Simulation summary

## Cd3S2Te (P63mc)
r2SCAN results
formation energy per atom: -0.7 eV per atom

## MgSn2As2 (R-3m, no. 166)
MACE-MPA-0 (machine-learned potential) results
formation energy per atom: -0.2 eV per atom

## VPO5 (P4/nmm)
r2SCAN results
formation energy per atom: -2.5 eV per atom
expt.: VPO5 (phase not stated): formation enthalpy = -1658.5 kJ/mol (298 K)

## Li2BaMg2Si2 (R-3m, no. 166)
LDA results
remark: doubtful: it includes the strain energy of another functional's geometry
formation energy per atom: -0.4 eV per atom